First-principles data

| formula | space group | case | functional | remark | result | expt. |
|---|---|---|---|---|---|---|
| Mg-Y-Ag compound MgYAg2 | P63/mmc | - | MACE-MPA-0 (machine-learned potential) | - | formation energy -0.31 eV/atom | - |
| C24H56BiI9N4 | P-1 | - | r²SCAN+SOC | doubtful: the cell may not be fully relaxed | mean electron effective mass 3.58 m_e | - |
| rutile WO2 | P42/mnm | -0.5% biaxial strain in the (100) plane | r²SCAN | - | calculated band gap 0.00 eV | - |
| GaAlBAs3 | Cm | - | GGA-PBEsol | - | longitudinal speed of sound in a polycrystal 5.791 km/s; transverse speed of sound in a polycrystal 3.396 km/s; elastic Debye temperature 416.9 K | - |
| cubic cesium lead chloride | Pm-3m | uniaxial strain ε = +1% along [110] | r²SCAN | - | density 4.049 g/cm³; mean distance to the nearest neighbour 3.067 Å; shortest distance from Cl to its first shell of neighbours 2.836 Å; longest distance from Cl to its first shell of neighbours 2.841 Å; mean transverse strain -0.377 % | unstrained CsPbCl3 (cubic perovskite, Pm-3m): density = 4.168 g/cm³ (323 K, X-ray density) |
| Co-Al compound Co2Al3 | P-3m1 | +1% (11-20) biaxial strain | r²SCAN | - | density of states within about 0.2 eV of the Fermi level 0.772 states/eV per atom; energy relative to the unstrained cell 2.471 meV/atom; mean in-plane stress, positive in tension 2.946 GPa | - |
| ordered Ba0.5Sr0.5RuO3 | Imm2 | uniaxial strain ε = +0.75% along [001] | HSE | - | calculated band gap 0.00 eV | - |
| Zr-Co-Zn compound Zr2CoZn | P4/mmm | - | PET-OMat-S (machine-learned potential) | not the ground state | volume 17.3 Å³/atom | - |
| Mn-Pd-In compound MnPd2In | Fm-3m | +2% (001) biaxial strain | GGA-PBEsol | - | net magnetic moment 1.04 μB/atom | - |
| Sr3MoO6 | C2/m | -1.5% uniaxial strain along [010] | HSE | - | volume 14.7 Å³/atom | - |
| ordered Hf0.8Zr0.2Se1.6Te0.4 | P3m1 | - | rev-vdW-DF2 | - | density of states within about 0.4 eV of the Fermi level 0.197 states/eV per atom | - |
| Nb3MoSe2Te6 | P3m1 | - | r²SCAN-L | - | density of states within about 0.4 eV of the Fermi level 0.671 states/eV per atom | - |
| Hf-Rh compound HfRh5 | Cmmm | - | HSE | - | volume 14.5 Å³/atom | - |
| B2 iron monoaluminide | - | uniaxial strain ε = -2% along [110] | PBEsol+DMFT | - | largest lasting moment of a d shell in the paramagnet 0.576 μB; largest instantaneous moment of a d shell 1.720 μB; mass enhancement of the quasiparticles 1.744 | - |
| TaWMo2S8 (tantalum tungsten molybdenum sulfide) | Cm | -3.6% (100) biaxial strain | rev-vdW-DF2 | - | volume 17.1 Å³/atom | - |
| KBi2NbSe6 | C2/m | - | GGA-PBEsol | - | volume 29.1 Å³/atom | - |
| LaYAl2O6 (lanthanum yttrium aluminum oxide) | Imm2 | uniaxial strain ε = -1.6% along [100] | GGA-PBEsol | - | volume 10.4 Å³/atom | - |
| Hf-Ni compound Hf7Ni6 | R-3m | - | r²SCAN | - | formation energy -0.33 eV/atom | - |
| Au3NbS3Se | R3m | - | DFT-LDA | - | hole mass (harmonic mean over directions) 0.442 m_e | - |
| AuInSe2 (gold indium selenide) | I-42d | - | PET-MAD-S 1.6+D3(BJ) (machine-learned potential) | without LO-TO splitting | highest zone-center phonon frequency 211 cm-1 | - |
| NaLiTiTeO6 | R3 | - | GGA-PBEsol | - | onset of strong absorption (10 per μm) 3.406 eV; reflectance at 589 nm 14.37 %; refractive index at 589 nm 2.221; extinction coefficient at 589 nm 0.000; refractive index at 193 nm 2.205; extinction coefficient at 193 nm 0.689 | - |
| SrFeRhAs2 | F222 | I-4m2 order | GGA-PBEsol | doubtful: it relaxed to a cell whose proportions differ from the given one's by over 8% | volume 18.5 Å³/atom | - |
| InBiTe2 (indium bismuth telluride) | C2/c | - | r²SCAN | - | density of states within about 0.2 eV of the Fermi level 0.352 states/eV per atom | - |
| ordered Cd0.5Hg0.5SiP2 | I-4 | - | PET-OMat-S (machine-learned potential) | without LO-TO splitting | highest zone-center phonon frequency 461 cm-1 | - |
| ZrIrSi (zirconium iridium silicide) | P-62m | - | HISS+SOC | - | calculated band gap 0.00 eV | ZrIrSi (C37 (Co2Si type), Pnma): band gap = 0 eV (a metal, no gap) |
| CaYPt2Ga | Imm2 | - | HSE | - | elastic Debye temperature 240.8 K | - |
| infinite-layer YNiO2 | - | - | HSE | doubtful | shear modulus (Hill average) 66.34 GPa; Young's modulus (Hill average) 175.4 GPa; elastic constant C11 370.2 GPa; elastic constant C12 156.9 GPa; elastic constant C13 41.20 GPa; elastic constant C33 297.7 GPa | - |
| Hg-Ag compound Hg7Ag2 | P-31m | constrained to the Au7Ag2 lattice | PBEsol+D3(BJ) | - | density of states within about 0.2 eV of the Fermi level 0.301 states/eV per atom | - |
| TiSn3SSe7 | P3m1 | -1.5% (0001) biaxial strain | HSE06+D3 | - | calculated smallest direct gap 0.872 eV; energy relative to the unstrained cell 5.231 meV/atom; mean in-plane stress, positive in tension -2.209 GPa | - |
| ordered Ba2AuSb0.5P0.5 | P2/m | - | GGA-PBEsol | - | volume 36.3 Å³/atom | - |
| Sr2CoGa2O6 (strontium cobalt gallium oxide) | C2/m | - | PBEsol+SOC | - | net magnetic moment 0.27 μB/atom | - |
| osmium trioxide | P6/mmm | - | TM | - | density of states within about 0.2 eV of the Fermi level 0.480 states/eV per atom; mean Fermi velocity 6.091 10⁵ m/s | - |